- HexSH adsorbed on dried amorphous SiO2, with strained, exposed Si and 1.4 free OH per nm², molecular adsorption, coverage 0.69 nm⁻²: r2SCAN+rVV10 (remark: one small patch, and a learned potential made the glass; the surface is metastable, as it has a lower form) surface deformation energy 0.82 eV, distortion energy of the adsorbate, E_dist,ads 0.13 eV, interaction energy (E_int) of the distorted fragments, adsorbate and surface -2.21 eV, non-local van der Waals contribution to the adsorption energy -0.53 eV
- O₂ adsorbate on the (110) face of fluorinated rutile TiO₂, 5.2 terminal F/nm² and 5.2 bridging F/nm², molecular adsorption, coverage 0.87 nm⁻²: r2SCAN+rVV10 (remark: the surface is metastable, as it has a lower form) surface deformation energy 0.00 eV, distortion energy of the adsorbate, E_dist,ads 0.00 eV, interaction energy (E_int) of the distorted fragments, adsorbate and surface -0.13 eV, non-local van der Waals contribution to the adsorption energy -0.08 eV, change in vibrational zero-point energy (ZPE) due to adsorption 0.02 eV, highest harmonic vibrational frequency of the adsorbate 1626 1/cm
- ZrCl₄ on H-terminated Si₀.₅Ge₀.₅(100)-(2×1), with one H per dimer atom, molecular adsorption, coverage 0.82 nm⁻²: r2SCAN+rVV10 (remark: one random arrangement of the alloy) surface deformation energy 0.03 eV, distortion energy of the adsorbate, E_dist,ads 0.10 eV, interaction energy (E_int) of the distorted fragments, adsorbate and surface -0.65 eV, non-local van der Waals contribution to the adsorption energy -0.38 eV, change in vibrational zero-point energy (ZPE) due to adsorption 0.01 eV, highest harmonic vibrational frequency of the adsorbate 412 1/cm
- Cr(CO)6 adsorbed on hydroxylated monoclinic ZrO2(-111), with 4.5 bridging OH per nm², coverage 0.75 per nm², intact: r2SCAN+rVV10 surface deformation energy 0.03 eV, distortion energy of the adsorbate, E_dist,ads 0.03 eV, interaction energy (E_int) of the distorted fragments, adsorbate and surface -0.78 eV, non-local van der Waals contribution to the adsorption energy -0.43 eV
- GeCl₄ adsorbed on Cl-terminated Si(100)-(2×1) with one Cl per dimer atom, molecular adsorption, coverage 0.85 nm⁻²: r2SCAN+rVV10 surface deformation energy 0.00 eV, distortion energy of the adsorbate, E_dist,ads 0.00 eV, interaction energy (E_int) of the distorted fragments, adsorbate and surface -0.30 eV, non-local van der Waals contribution to the adsorption energy -0.22 eV, change in vibrational zero-point energy (ZPE) due to adsorption 0.01 eV, highest harmonic vibrational frequency of the adsorbate 449 1/cm
- TiCl4 adsorbed on bare TiN(111), ending in Ti, coverage 1.08 per nm², intact: r2SCAN+rVV10 (remark: partly dissociated, with a bond stretched by over 18%; may include a change of the slab's magnetic state; the slab's magnetism is unchecked; the slab's magnetism is probably much exaggerated; at best metastable, as a reacted form is lower in r2SCAN+rVV10) surface deformation energy 0.16 eV, distortion energy of the adsorbate, E_dist,ads 5.48 eV, interaction energy (E_int) of the distorted fragments, adsorbate and surface -11.28 eV, non-local van der Waals contribution to the adsorption energy -0.73 eV, change in vibrational zero-point energy (ZPE) due to adsorption 0.00 eV, highest harmonic vibrational frequency of the adsorbate 323 1/cm
- AsH₃/graphene (freestanding), molecular adsorption, coverage 0.77 nm⁻²: r2SCAN+rVV10 surface deformation energy 0.00 eV, distortion energy of the adsorbate, E_dist,ads 0.00 eV, interaction energy (E_int) of the distorted fragments, adsorbate and surface -0.20 eV, non-local van der Waals contribution to the adsorption energy -0.12 eV, change in vibrational zero-point energy (ZPE) due to adsorption 0.03 eV, highest harmonic vibrational frequency of the adsorbate 2194 1/cm
- clean monoclinic HfO₂(1̄11) substrate after CF₂ adsorption, molecular adsorption, coverage 0.76 nm⁻²: r2SCAN+rVV10 (remark: at best metastable, as a reacted form is lower in r2SCAN+rVV10) surface deformation energy 0.88 eV, distortion energy of the adsorbate, E_dist,ads 0.19 eV, interaction energy (E_int) of the distorted fragments, adsorbate and surface -3.06 eV, non-local van der Waals contribution to the adsorption energy -0.18 eV, change in vibrational zero-point energy (ZPE) due to adsorption 0.10 eV, highest harmonic vibrational frequency of the adsorbate 1115 1/cm